First-principles data

CsC [Pnma]; r2SCAN+rVV10; enthalpy of formation 0.16 eV/atom
rubidium lead fluoride [R-3]; DFT-r2SCAN; enthalpy of formation -2.70 eV/atom
UCo [I213]; DFT-PBE; enthalpy of formation -0.26 eV/atom
B10Er3Mo2 [P2/m]; DFT-PBE; enthalpy of formation -0.57 eV/atom
BaMgPtSi2 [P4/nmm]; DFT-r2SCAN; enthalpy of formation -0.66 eV/atom
Ni3O12Re4 [Im-3]; DFT-PBE; enthalpy of formation -1.18 eV/atom
N2ScTi [R-3m]; DFT-r2SCAN; enthalpy of formation -2.04 eV/atom
Ac2AgKSe4 [R-3m]; DFT-r2SCAN; enthalpy of formation -1.74 eV/atom
TaCoB [P-62m]; DFT-PBE; enthalpy of formation -0.61 eV/atom
NbFeSi [Pnma]; DFT-r2SCAN; enthalpy of formation -0.56 eV/atom
PtRb2Te2 [Immm]; DFT-r2SCAN; enthalpy of formation -0.97 eV/atom
ZrRh4Al8 [I4/mmm]; DFT-PBE; enthalpy of formation -0.77 eV/atom
FeKO6Si2 [P1]; r2SCAN+U; enthalpy of formation -2.59 eV/atom
B2Cu2S5Zn [C2]; DFT-HSE06; enthalpy of formation -0.47 eV/atom
CoIrO6Pt2 [Imma]; r2SCAN+U; enthalpy of formation -0.90 eV/atom
Mn3PZr2 [P6_3/mmc]; DFT-r2SCAN; enthalpy of formation -0.50 eV/atom
AgCuF6Li2 [R-3]; DFT-r2SCAN; enthalpy of formation -2.21 eV/atom
lithium yttrium bromide [C2]; r2SCAN+rVV10; enthalpy of formation -1.89 eV/atom
Cl6HgK2Ru [Fm-3m]; r2SCAN+rVV10; enthalpy of formation -1.29 eV/atom
CoMnSb [Fm-3m]; DFT-r2SCAN; enthalpy of formation -0.19 eV/atom
3R-NbSe2 [R3m]; vdW-DF-cx; enthalpy of formation -0.88 eV/atom
Li2O5V2Zr [C2/m]; DFT-r2SCAN; enthalpy of formation -2.70 eV/atom
Co2FePd [Fm-3m]; DFT-r2SCAN; enthalpy of formation 0.04 eV/atom
ZrMoGe [Pnma]; DFT-r2SCAN; enthalpy of formation -0.65 eV/atom
Fe3Si2 [C2/m]; DFT-r2SCAN; enthalpy of formation -0.23 eV/atom
Cs2PbF6 [P-3m1]; DFT-PBE; enthalpy of formation -2.43 eV/atom
C2CuRb [P6_3/mmc]; DFT-HSE06; enthalpy of formation 0.30 eV/atom
N4SU3 [R-3m]; DFT-r2SCAN; enthalpy of formation -1.77 eV/atom
Cr2LiO4 [Pmc2_1]; r2SCAN+U; enthalpy of formation -2.27 eV/atom
Zr2CAs [P63/mmc]; DFT-r2SCAN; enthalpy of formation -1.12 eV/atom
Mo2O6V [P4_2/mnm]; DFT-r2SCAN; enthalpy of formation -2.27 eV/atom
tetragonal TlSe [I4/mcm]; DFT-r2SCAN; enthalpy of formation -0.38 eV/atom; vs lab value: formation enthalpy = -61.1 kJ/mol (tetragonal, 298 K)